| formula | symmetry | system | method | remark | result |
|---|---|---|---|---|---|
| ordered Si0.5Sn0.5 | #156 | substitutional Al on the Si site (site 2 of 4), doped with 6.25% aluminum | GGA-PBEsol | doubtful | density of states within about 0.4 eV of the Fermi level 0.152 states/eV per atom |
| BaTaS3 | P63/mmc | Nb substituting for Ta, 25% Nb | GGA-PBE | doubtful | density of states within about 0.4 eV of the Fermi level 0.278 states/eV per atom |
| GePb2 | I-4m2 | neutral Ge-on-Pb antisite (next to 2 Ge and 2 Pb), 30-atom cell | r²SCAN | - | density of states within about 0.4 eV of the Fermi level 0.237 states/eV per atom |
| NbNiAl2 | #119 | substitutional Ga on the Al site (site 2 of 2), 1 out of 18 | GGA-PBE | - | density of states within about 0.4 eV of the Fermi level 0.797 states/eV per atom |
| TaMoN2 | #156 | substitutional C on the N site (site 4 of 4), doped with 25% carbon | SCAN | doubtful: the average over energy may be far from the value at the Fermi level itself, and can even change the other way | density of states within about 0.4 eV of the Fermi level 0.363 states/eV per atom |
| NiAl7 | #139 | - | r²SCAN | - | density of states within about 0.4 eV of the Fermi level 0.325 states/eV per atom |
| ordered Hf0.5Zr0.5Si2 | #51 | - | DFT-LDA | - | density of states within about 0.4 eV of the Fermi level 0.253 states/eV per atom |
| ordered W0.5Mo0.5SeTe | #6 | substitutional Sb on the Se site (site 3 of 4), doped with 12.5% antimony | PBE+D3(BJ) | - | density of states within about 0.4 eV of the Fermi level 0.315 states/eV per atom |
| B1 titanium carbide | - | neutral C vacancy, 32-atom supercell | PW91 | - | density of states within about 0.4 eV of the Fermi level 0.233 states/eV per atom |
| ordered TaW0.5Mo0.5C2 | #38 | - | revPBE | - | density of states within about 0.4 eV of the Fermi level 0.529 states/eV per atom |
| α-MgPd3 | I4/mmm | - | GGA-PBEsol | doubtful | density of states within about 0.4 eV of the Fermi level 0.712 states/eV per atom |
| Li4AgInSn2 | #166 | substitutional Pb on the Ag site, 1 out of 4 | GGA-PBEsol | - | density of states within about 0.4 eV of the Fermi level 0.312 states/eV per atom |
| CaNi2P2 | #139 | neutral Ca vacancy, 25-atom supercell | GGA-PBEsol | - | density of states within about 0.4 eV of the Fermi level 0.545 states/eV per atom |
| copper gallium diselenide | #156 | - | r²SCAN | - | density of states within about 0.4 eV of the Fermi level 0.168 states/eV per atom |
| SrMgCuSb2 | #156 | substitutional Si on the Sb site (next to 1 Cu and 3 Mg), 1 out of 12 | GGA-PBE | - | density of states within about 0.4 eV of the Fermi level 0.463 states/eV per atom |
| TiV3O8 | #10 | substitutional P on the O site (site 3 of 4), doped with 6.25% phosphorus | GGA-PBE | - | density of states within about 0.4 eV of the Fermi level 0.457 states/eV per atom; spin polarisation near the Fermi level 91.46 %; net spin moment of the cell 11 μB; largest spin moment on one atom 1.663 μB |
| NbMo2 | Fmmm | Ta substituting for Nb, 25% Ta | GGA-PBE | - | density of states within about 0.4 eV of the Fermi level 0.615 states/eV per atom |
| WTiSi2 | #187 | substitutional Ga on the Si site, doped with 25% gallium | r²SCAN | - | density of states within about 0.4 eV of the Fermi level 0.525 states/eV per atom |
| TiTaNbN3 | #25 | - | GGA-PBEsol | - | density of states within about 0.4 eV of the Fermi level 0.433 states/eV per atom |
| Li2Sn5 | #127 | substitutional Au on the Li site, 1 out of 8 | LAK | doubtful | density of states within about 0.4 eV of the Fermi level 0.316 states/eV per atom |
| HfZrN | #31 | - | r²SCAN | - | density of states within about 0.4 eV of the Fermi level 0.416 states/eV per atom |
| tantalum carbide | #216 | neutral C vacancy, 32-atom supercell | GGA-PBE | - | density of states within about 0.4 eV of the Fermi level 0.456 states/eV per atom |
| HfMoC | #156 | substitutional Mn on the Hf site, 1 out of 9 | GGA-PBE | - | density of states within about 0.4 eV of the Fermi level 0.558 states/eV per atom; spin polarisation near the Fermi level 1.21 %; net spin moment of the cell 1.636 μB; largest spin moment on one atom 2.298 μB |
| ordered HfTa0.5Nb0.5B4 | #47 | - | GGA-PBE | - | density of states within about 0.4 eV of the Fermi level 0.231 states/eV per atom |